First-principles data

Crystal & Symmetry & System & Theory & Result \\
\hline
AlNY3 & Pm-3m, no. 221 & - & vdW-DF-cx & electronic density of states near the Fermi level (within about 0.4 eV) 0.383 states/eV per atom; maximum zone-centre phonon frequency ω_max of the modelled cell 433.4 1/cm \\
ordered ScP0.25As0.75 & Cmmm, no. 65 & ε_[010] = +3%, uniaxial & PBEsol & volume 19.8 Å3/atom \\
Ru2VZn & P4/mmm, no. 123 & - & PBEsol & electronic density of states near the Fermi level (within about 0.2 eV) 0.686 states/eV per atom; mean Fermi speed 3.504 10⁵ m/s; G_VRH 92.36 GPa; isotropic Young's modulus in the Voigt–Reuss–Hill (VRH) scheme 245.9 GPa; elastic stiffness constant C11 370.9 GPa; elastic stiffness constant C12 188.1 GPa \\
MgZr2Ti & P4/mmm & - & WC & volume 20.9 Å3/atom \\